Calculated properties

We ran r2SCAN+rVV10 on CsHgScTe$_3$ (cesium mercury scandium telluride) (space group Cmcm) and found that its volume per atom is 34.8 Å^3/atom. We ran DFT-HSE06 on Al2(CN2)3 (space group R-3c) and found that its calculated E$_g$ (direct) is 4.20 eV.